First-principles data

hybrid DFT (HSE06) gives Cr on Hf's site in HfZrO4 (space group Pc) (polar orthorhombic phase, Hf and Zr in alternate (001) planes, charge -1, spin 3/2, about C1 symmetry, nucleus: Cr with 6 O at 1.94 to 2.21 Å, part of the defect and with the most spin) (remark: transition-metal guests' couplings missed their lab check; the orbital term is left out, and may be large) a ⁵³Cr principal hyperfine coupling constant (smallest in magnitude) of 28.4 MHz, a middle ⁵³Cr hyperfine tensor eigenvalue (ordered by absolute value) of 31.0 MHz, a ⁵³Cr hyperfine tensor eigenvalue with the largest absolute value of 34.5 MHz and a core-electron part of the ⁵³Cr isotropic HFCC of 55.8 MHz.